Calculated properties

When substitutional Re on the Si site (ReSi) in β-Si3N4 (total magnetic moment 2 μB for q = +1 and 1 μB for q = 0) is calculated with DFT (r2SCAN) (remark: such values missed their lab check), the luminescence band width at 0 K for capture of an electron by the defect with charge +1 is 0.46 eV and the PL band width W(0 K) for hole capture by the 0 state is 0.47 eV. When atomic Si coadsorbed with 6.2 preadsorbed Br atoms per nm² on Mo(110) (slab cell with a surface area of 1.12 nm²) is calculated with rev-vdW-DF2, the minimum bond length from adsorbed-species silicon to surface molybdenum is 2.48 Å. We ran rev-vdW-DF2 on CHCHCCHCH adsorbed on Ni(111) and found that its minimum bond length from adsorbed-species carbon to surface nickel is 1.89 Å, its r_max(C–H), adsorbate-internal bonds is 1.11 Å and its longest intra-adsorbate C-C bond length is 1.44 Å. We ran PBEsol ΔSCF on r²SCAN+rVV10 geometries on an O atom (in C4H10O2Si; bonded to C and Si; one of 2 alike) of the adsorbed product of the step O-H* + O-Si(OEt)3* → (O)2Si(OEt)2* + EtOH (earlier: Si(OEt)4 binds at O-H and loses OEt as EtOH) on a-SiO2 (4.1 OH/nm²) (surface coverage 0.69 nm⁻²) (remark: its lab check passed, but had no case like this; one small patch, and a learned potential made the glass; the surface is metastable, as it has a lower form; the product may have lower forms) and found that its O 1s core ionization energy (relative to the vacuum level of the surface with no adsorbate, calibrated using one experimental peak) is 538.15 eV and its ΔBE(O 1s) vs. the substrate peak is -0.01 eV. When CF on an a-Al2O3 surface with an OH density of 7.2 nm⁻² (associative (non-dissociative) adsorption at 0.90 nm⁻²) is calculated with RPBE-D3//r²SCAN+rVV10 (remark: not checked against measurements; one small patch, and a learned potential made the glass; the surface is metastable, as it has a lower form; at best metastable, as a reacted form is lower in r2SCAN+rVV10; a bond of the surface opens), the electronic adsorption energy ΔE_ads, exothermic negative is -1.40 eV. We ran ωB97X-D3(BJ) on the WCl5···HOSiH2OSiH2OH reactant complex on the gas-phase pathway to W(OSiH2OSiH2OH)Cl4 + HCl (doublet; path: proton relay through the neighboring OH; second reactant: a molecular model of a pair of neighbouring silanols; surface modeled: silica) and found that its ΔS(298 K, 1 bar) relative to separated reactants is -182.2 J/(mol K), its Hirshfeld group charge Q of the atoms originating from the first reactant is -0.22 e and its net spin population on the first reactant fragment is 0.98. We ran CCSD(T)//ωB97X-D3(BJ) on gaseous Hf(MeCp) (name: (methylcyclopentadienyl)hafnium) (remark: not checked against measurements; spin-contaminated) and found that its ionisation energy (vertical) is 6.09 eV and its EA_vert is 0.27 eV. We ran DFT (r2SCAN) on Pd/Si-terminated Fe2P-type Pd2Si(0001) with 12.4 O atoms per nm², deposited at random and annealed (mean of 2 samples, cut with its top layer 1.75 Å above the next (Pd/Si) layer, termination variant 1, 145 Å² surface cell) (remark: some of the deposited atoms didn't stay) and found that its d_Pd-O (mean, added atom–substrate bonds) is 2.23 Å and its d_Si-O (mean, added atom–substrate bonds) is 1.65 Å. When GaSe monolayer, free-standing, with one top-side Se point vacancy and one Rh atom is calculated with HSE06+rVV10 on r²SCAN+rVV10 geometries (remark: not checked against measurements; from below, a trap on the path costs more to leave; leaving the opening costs more), the Ea for penetration of the sheet from above, from the landing site is 2.08 eV and the penetration barrier from below, relative to the landing site is 0.06 eV. When the transition state of the gas-phase reaction Si(CH3)2(N(CH3)2)2 + SiH3NHSiH3 → Si(CH3)2(N(CH3)2)(N(SiH3)2) + HN(CH3)2 (singlet path; second reactant: a molecular model of an imide bridge; surface modeled: silicon nitride) is calculated with ωB97X-D3(BJ), the abs(ν_imag) is 138 cm^-1 and the Hirshfeld group charge Q of the atoms originating from the first reactant is 0.37 e. When a C monovacancy (VC) in zinc-blende SiC (minimum-energy configuration at every charge state) is calculated with hybrid DFT (HSE06) (remark: not checked against measurements), the transition level ε(+2/+1) measured from the VBM is 1.73 eV, the pressure coefficient of the (+2/+1) charge transition level with respect to the valence band edge is -5 meV/GPa and the pressure coefficient of EC − ε(+2/+1) is 3 meV/GPa. When the reaction O-H* + ZnCl2 → O-ZnCl* + HCl (first ligand exchange) on hydroxylated rutile SnO2(110) with 4.7 terminal OH and 4.7 bridging OH per nm² (in-plane supercell area 1.29 nm²) is calculated with transition-state theory on rev-vdW-DF2//r²SCAN+rVV10 (remark: r2SCAN+rVV10 missed its lab check on barriers; a higher saddle may lie on the way; sensitive to the slab's thickness; the products lie above the transition state), the base-10 logarithm of the per-site rate (s⁻¹, per free site) of barrier crossing from the gas at 1 Torr and 300 °C is 2.6, the base-10 logarithm of the per-site rate (s⁻¹, per free site) of barrier crossing from the gas at 1 Torr and 400 °C is 2.5, the log10 of the surface reaction rate constant in s⁻¹, starting from the adsorbed state, at 100 °C is -0.4, the log10 of the surface reaction rate constant in s⁻¹, starting from the adsorbed state, at 200 °C is 2.3, the log10 of the surface reaction rate constant in s⁻¹, starting from the adsorbed state, at 300 °C is 4.1 and the log10 of the surface reaction rate constant in s⁻¹, starting from the adsorbed state, at 400 °C is 5.3. We ran r²SCAN+rVV10 on one Ar atom in organosilicate glass (SiCOH) with CH3/Si = 1 (Si22C22O33H66 model) (at the transition state in the bottleneck of one simulation cell, centered 2.17 Å from the nearest atom of the unperturbed glass, shortest contact Ar···H 2.64 Å) (remark: the glass is a bond-switching model) and found that its Ar Bader charge is -0.01 e, its displacement of the most displaced atom of the amorphous host is 1.12 Å and its glass deformation energy E_def is 0.28 eV. We ran HISS on one added water molecule (whole or as two hydroxyls) in amorphous InGaZnO4 (cooled at 3 K/ps) (at a site beside a void where it rests at charge 0 as a whole molecule, with O bonded to Zn at 2.08 Å) (remark: a learned potential made the glass; not checked against measurements, and a related check on crystals missed; one site in one model) and found that its energy of the dissociated state (two OH groups) relative to the molecular state is 0.27 eV. We ran optB88-vdW//rev-vdW-DF2 on the rhodium (211) surface with adsorbed CH3 (slab cell with a surface area of 1.07 nm²) (remark: at best metastable in rev-vdW-DF2) and found that its ΔE_ads per adsorbate (mean, 11.2 nm^-2, negative = exothermic) is -1.63 eV. When diamond cubic Si [Fd-3m] (300 K, relaxation-time approximation) is calculated with PBEsol (partly with r²SCAN force constants) + Boltzmann transport (3- and 4-phonon and isotope scattering), the frequency at which the cumulative κL reaches 10% of its total is 0.85 THz, the frequency at which the cumulative κL reaches 50% of its total is 2.5 THz and the frequency at which the cumulative κL reaches 90% of its total is 5.8 THz. We ran optB88-vdW//rev-vdW-DF2 on the reaction cyclo[CCHCCHCH]* → CHCCHCHC* on N-terminated ε-TaN(10-11) (remark: not checked against measurements) and found that its ΔE_rxn (species adsorbed separately) is -0.30 eV. When gaseous NHNH (p = 10 Pa, p(N2) = 100 Pa) is calculated with unimolecular rate theory on PBE0-D3(BJ) (remark: the same calculation in ωB97M-V missed its lab check on main-group rates; faster routes may be missing), the decadic logarithm of the maximum total rate coefficient for single-step unimolecular decomposition in s⁻¹ at 100 °C is -24.3, the decadic logarithm of the maximum total rate coefficient for single-step unimolecular decomposition in s⁻¹ at 200 °C is -17.1, the decadic logarithm of the maximum total rate coefficient for single-step unimolecular decomposition in s⁻¹ at 300 °C is -12.3 and the decadic logarithm of the maximum total rate coefficient for single-step unimolecular decomposition in s⁻¹ at 400 °C is -9.0. When the reaction Si-O + HCl → Si-Cl + H-O of one molecule with one Si-O bond in OSG network (SiCOH) of composition Si32C16O48H32 whose bridging units are 25% CH2 (one 1.63 Å bond chosen for a low-energy final state, first coordination shell 3 O + 1 C around the attacked Si and 2 Si around the leaving O, whose bond angle is 148°) is calculated with transition-state theory on r²SCAN+rVV10 (remark: not checked against measurements; the glass is a bond-switching model; may be several orders of magnitude too high; rough, as the saddle's unstable mode wasn't resolved; no tunnelling or back reaction), the base-10 logarithm of the unimolecular rate constant in s⁻¹ for reaction of the pre-reactive complex at 25 °C is -16.8 and the decadic logarithm of the rate in s⁻¹, normalised per bond, with the dissolved molecules in equilibrium with 1 bar of gas at 25 °C is -21.8. We ran PBEsol ΔSCF on r²SCAN+rVV10 geometries on an O atom (bonded to C) of intact adsorbed CO on bare Al(111) (coverage 0.91 per nm²) (remark: its lab check passed, but had no case like this) and found that its binding energy Eb of the oxygen 1s level with respect to the Fermi energy after calibration to one experimental line is 532.67 eV. When an isolated neutral I–Bi atom pair (lowest-energy electronic solution found, vs. two non-interacting atoms) is calculated with scalar-relativistic LDA (remark: not checked against measurements), the interaction energy at a separation of 0.4 Å is 9298.3 eV, the interaction energy at a separation of 0.45 Å is 6549.3 eV, the interaction energy at a separation of 0.5 Å is 4774.4 eV, the interaction energy at a separation of 0.6 Å is 2682.2 eV, the interaction energy at a separation of 0.7 Å is 1567.7 eV and the interaction energy at a separation of 0.8 Å is 963.4 eV. When the reaction Ge2H6(g) → GeH3* + GeH3* (dissociative adsorption; the two halves go to facing atoms of two dimer rows) at whichever two nearby dimer atoms give the lowest path (bare Ge and bare Ge) on clean Si(001)-2x1, Ge top layer (in-plane supercell area 2.36 nm²) is calculated with transition-state theory on HSE06-D3(BJ)//r²SCAN+rVV10 (remark: r2SCAN+rVV10 missed its lab check on barriers), the log10 of the surface reaction rate constant in s⁻¹, starting from the adsorbed state, at 800 °C is 9.4 and the log10 of the surface reaction rate constant in s⁻¹, starting from the adsorbed state, at 1000 °C is 9.9. When an O vacancy in an Ru(0001)/amorphous SiO2/Ru(0001) stack with 1.1 more O per nm² (2.0 Å from the outermost electrode layer at interface 1, site with 1 Ru + 1 Si nearest neighbours, areal density 10.5×10¹³ cm⁻²) is calculated with DFT (r2SCAN) (remark: one site in one model), the number of electrons transferred from the defect to the electrode (Bader) is 0.55 and the smallest silicon–ruthenium distance spanning the vacancy is 2.51 Å. When WCl5 adsorbed on a full inhibitor layer of butanethiol (bound by BuSH → C4H9* + S* + ½ H2; 2.7 per nm²) on clean W(110) (supercell area 1.48 nm², p_gas = 10 Pa) is calculated with transition-state theory on rev-vdW-DF2//r²SCAN+rVV10 (remark: not checked against measurements; it binds more strongly between the inhibitors; the adsorbed precursor is ionized, so this holds only at about one per cell; with estimated vibrations), the log10 of the equilibrium fractional coverage by the intact molecule at 400 °C, ignoring reactions is -4.4.